Simulation summary

Formula; Symmetry; Case; Theory; Remark; Result
AgAl; P3m1; Au substituting for Ag (site 3 of 3), 16.7% Au; HSE03; -; density of states within about 0.4 eV of the Fermi level 0.256 states/eV per atom
Ru3B; Cmcm; (110) surface, 13.3 Å film; optB88-vdW; -; work function 4.71 eV
SrAu6Ga2; C2/m; neutral Sr vacancy, 36-atom cell, from the pure elements; PET-OMat-S (machine-learned potential); -; formation energy 3.33 eV
YNiCu; -; (110) film, about 9 Å thick (on the ordered crystal's own axes), with Au for the outermost Cu; mBEEF; -; work function 3.64 eV
trigonal ordered Ba0.5Sr0.5; P-3m1, no. 164; (10-10) surface plane, 3.7 Å film; DFT-r2SCAN; -; "mean distance to the nearest neighbour 4.330 Å; distance between the film's outermost nuclei 2.087 Å; shortest distance between two atoms 4.253 Å"
orthorhombic Sn2GeSiO8; Imm2, no. 44; -; HSEsol; -; electron effective mass 0.27 electron masses
monoclinic ordered AlAs0.375Sb0.625; Pm, no. 6; neutral arsenic-on-antimony antisite (As_Sb) (site 1 of 4), 64-atom cell; DFT-r2SCAN; -; "mean outward shift of the defect site's first shell of neighbours -0.145 Å; largest shift of a host atom 0.156 Å"
Cu3Sn; -; (0001)-oriented film, about 8 Å thick, with Al for the outermost Sn; AM05; -; work function 4.65 eV
trigonal ordered Hf0.2Ti0.8S2; P-3m1, no. 164; neutral titanium interstitial (Ti_i), 60-atom cell, from the pure elements; OFR2; doubtful: it includes the strain energy of another functional's geometry; formation energy -2.30 eV
WMn2; Fd-3m; Ti substituting for Mn, 1 in 16; r2SCAN+rVV10; -; substitution energy 0.21 eV
TaNbNi6; Cmmm; -; RPA@r2SCAN; -; energy of mixing from TaNi3 and NbNi3 in the I4/mmm structure 3.214 meV/atom
monoclinic SnGe2; C2/m, no. 12; (001) surface plane, 8.2 Å film, hydrogen-capped; DFT-PBEsol; -; electron affinity 3.87 eV
trigonal VMoC; P3m1, no. 156; (11-20) surface plane, 7.4 Å film; BEEF-vdW; -; density of states within about 0.2 eV of the Fermi level 0.936 states/eV per atom
Cu2ZnSnSe4; I-42m; Sb substituting for Sn, 1 in 4; MACE-MPA-0 (machine-learned potential); -; substitution energy 0.94 eV
monoclinic MgZn4Se4Te; Cm, no. 8; (010) surface plane, 6.1 Å film; DFT-PBEsol; -; electron affinity 3.63 eV
RbO4Br; Pnma; neutral Br vacancy, 48-atom cell, from the pure elements; DFT-r2SCAN; doubtful: the cell isn't fully relaxed; formation energy 0.28 eV
triclinic NbSe2Cl2; P-1, no. 2; freestanding sheet, 1 layer; rev-vdW-DF2; -; computed smallest direct gap 1.202 eV
Sc4Ir2Pt; R-3m; -; r2SCAN-L; doubtful: it includes the strain energy of another functional's geometry; formation energy -1.05 eV per atom
monoclinic RuNi2Cu; Cm, no. 8; substitutional platinum impurity at the copper site (Pt_Cu), 1 in 9; DFT-r2SCAN; -; "density of states within about 0.4 eV of the Fermi level 1.125 states/eV per atom; spin polarisation near the Fermi level -29.52 %; largest spin moment on one atom 0.788 μB"
tetragonal Hf4Rh3Zn; I4/mmm, no. 139; (100) surface plane, 11.6 Å film; r2SCAN+SOC; doubtful: it includes the strain energy of another functional's geometry; surface energy 1.65 J/m²
trigonal Nb6CN2; P-31m, no. 162; (10-10) surface plane, 4.6 Å film; DFT-PBEsol; -; density of states within about 0.2 eV of the Fermi level 0.725 states/eV per atom
SrNi2Sb2; P4/nmm; -; DFT (LDA); -; density of states within about 0.4 eV of the Fermi level 0.594 states/eV per atom
MoO2Cl2; Cc; -; HISS; -; computed band gap 3.56 eV
Co3Si7; Im-3m; In substituting for Si (4-fold site), 1 in 28; DFT-PBEsol; doubtful; substitution energy 1.03 eV
hexagonal Ti4AuSbN2; P-6m2, no. 187; neutral antimony vacancy (V_Sb), 32-atom cell; DFT-r2SCAN; doubtful: the cell, or its vacuum, may be too small for this result; "mean outward shift of the defect site's first shell of neighbours -0.004 Å; largest shift of a host atom 0.035 Å"
Mo3Te4; R-3; V substituting for Mo, 1 in 12; r2SCAN+rVV10; doubtful: it includes the strain energy of another functional's geometry; substitution energy -0.04 eV
trigonal LaSc3Al8; P3m1, no. 156; neutral lanthanum-on-scandium antisite (La_Sc) (next to 12 Al, 3 La and 1 Sc), 36-atom cell, from the pure elements; DFT-HSE06; doubtful: it includes the strain energy of another functional's geometry; formation energy -0.01 eV
monoclinic Na2CN2; C2/m, no. 12; -; DFT-PBEsol; -; "shear modulus (Hill average) 21.43 GPa; Young's modulus (Hill average) 55.27 GPa; Poisson's ratio (Hill average) 0.290; longitudinal speed of sound in a polycrystal 5.707 km/s; transverse speed of sound in a polycrystal 3.105 km/s; elastic Debye temperature 440.2 K"
trirutile Ta2VO6; -; substitutional indium impurity at the vanadium site (In_V), 1 in 4; DFT-HSE06; "not the ground state; doubtful: the moment doesn't fit the electron count, so bands are partly filled on this k-mesh"; "computed widest gap near the Fermi level 1.149 eV; computed gap between filled and empty levels 0.000 eV; net spin moment of the cell 9.748 μB; largest spin moment on one atom 2.567 μB"
LiO2; Pa-3; (001) surface, 12.0 Å film; DFT-HSE06; -; work function 6.08 eV
V4W3; I4/mmm; neutral W vacancy (14-fold site), 35-atom cell, V-rich; PET-MAD-S 1.6 (machine-learned potential); -; formation energy 3.49 eV
In2AlAsSb2; Pm; neutral Al vacancy (next to 2 As and 2 Sb), 24-atom cell, from the pure elements; vdW-DF2; doubtful: it includes the strain energy of another functional's geometry; formation energy 1.45 eV